First-principles data

PbS3SeSn3 [Cm, No. 8]; PET-OMat-S (machine-learned potential); formation energy -0.46 eV/atom
AsAuC2Ta4 [P-6m2, No. 187]; DFT-PBEsol (remark: without LO-TO splitting); highest zone-center phonon frequency 667 cm-1
LiAuH2 [R-3m]; DFT (LDA) (remark: without LO-TO splitting); highest zone-center phonon frequency 2013 cm-1
AlAsGaIn2P3 [Cm, No. 8]; DFT-PBEsol; calculated band gap 0.99 eV
HfN2OTi [I4mm, No. 107], +0.8% (110) biaxial strain; DFT-r2SCAN; strain normal to the (110) plane -0.397 %
Ga7Zr [Fm-3m, No. 225]; HSEsol; calculated band gap 0.00 eV
Be3SeTe3Zn [Pm, No. 6], +2% (100) biaxial strain; DFT-r2SCAN; lowest optical phonon at the zone centre (negative if imaginary) 58.81 cm⁻¹
BeSe2 [C2/m, No. 12]; DFT-PBEsol; density of states within about 0.2 eV of the Fermi level 0.218 states/eV per atom; mean Fermi velocity 4.463 10⁵ m/s
O8SbScV2 [P2, No. 3]; DFT-PBEsol; calculated band gap 2.47 eV
CsNaZrF6 [P312]; DFT-r2SCAN; volume 20.8 Å³/atom
CuPtY2 [Fm-3m, No. 225]; OFR2; volume 20.4 Å³/atom
AlCo4Ti3 [Im-3m, No. 229]; MS2; net magnetic moment 0.37 μB/atom
AlV2Zn5 [C222, No. 21]; PBEsol+SOC (remark: doubtful: the cell and its end members may not have kept one structure); energy of mixing from VAl3 and VZn3 in the I4/mmm structure 22.91 meV/atom
ScGaAlN3 [Imm2]; DFT-HSE06; calculated smallest direct gap 3.368 eV
Cd4SbAsI2 [I-4]; DD-RSH-CAM; calculated band gap 1.64 eV
CuPt [P4/nmm, No. 129]; SG4; density of states within about 0.2 eV of the Fermi level 0.829 states/eV per atom; mean Fermi velocity 4.204 10⁵ m/s; Drude plasma energy (mean over directions) 6.597 eV; Drude plasma energy (in the basal plane) 7.249 eV; Drude plasma energy (along c) 5.046 eV; resistivity times mean free path, ρλ (mean over directions) 7.311 10⁻¹⁶ Ω m²
O8Sr6Zr [Fm-3m, No. 225], at 2 GPa; rigid-ion Morse (force field); volume 17.3 Å³/atom
zinc-blende beryllium sulfide [F-43m, No. 216], +2% [110] uniaxial strain; DFT (LDA); energy relative to the unstrained cell 2.775 meV/atom; uniaxial stress, positive in tension 3.333 GPa
C4Ta2VW [Pmm2, No. 25]; DFT-r2SCAN; density of states within about 0.2 eV of the Fermi level 0.715 states/eV per atom
As2SSe2 [R-3m], +1.5% biaxial strain in the (0001) plane; rVV10 (remark: without LO-TO splitting); highest zone-center phonon frequency 239 cm-1
ordered Sr0.5Ca0.5Cu [Amm2, No. 38]; DFT-PBEsol; lowest optical phonon at the zone centre (negative if imaginary) 104.3 cm⁻¹; electron-phonon coupling constant λ 0.210; electrons' mean free path at 300 K 13.43 nm
BeZn4Te5 [R3m]; DFT-PBEsol; static dielectric constant 10.9
Ag2Au2CaSi4Sr [C222, No. 21]; DFT-r2SCAN; formation energy -0.42 eV/atom
NbTa2W3 [Amm2]; PET-MAD-S 1.6 (machine-learned potential); lowest optical phonon at the zone centre (negative if imaginary) 98.17 cm⁻¹
InN4Sc2Y [I-4m2, No. 119], -2.4% (001) biaxial strain; Hartree-Fock; calculated smallest direct gap 9.117 eV
BaCuGe3 [I4mm, No. 107], keeping the BaAuGe3 lattice; DFT-HSE06 (remark: without LO-TO splitting); highest zone-center phonon frequency 201 cm-1
C4Nb2TiW [Cm, No. 8]; SOGGA11; formation energy -0.38 eV/atom
WRu3 [I4/mmm]; DFT (LDA); density of states within about 0.2 eV of the Fermi level 0.862 states/eV per atom; mean Fermi velocity 4.905 10⁵ m/s
Cr2Zr [Fd-3m, No. 227], keeping the NbCr2 lattice; DFT-PBEsol; density of states within about 0.2 eV of the Fermi level 0.653 states/eV per atom; largest spin moment on one atom 0.000 μB
Ba2Ga4InMgZn2 [C222, No. 21], (001) biaxial strain, ε∥ = -1.5%, ε⊥ = 0; DFT-PBEsol; calculated band gap 0.00 eV
MgAgInSn [Cm]; DFT (LDA); density of states within about 0.2 eV of the Fermi level 0.337 states/eV per atom; mean Fermi velocity 7.028 10⁵ m/s
CrB-type scandium monosilicide, at 2.5 GPa; HSEsol; density of states within about 0.2 eV of the Fermi level 0.390 states/eV per atom; mean Fermi velocity 5.817 10⁵ m/s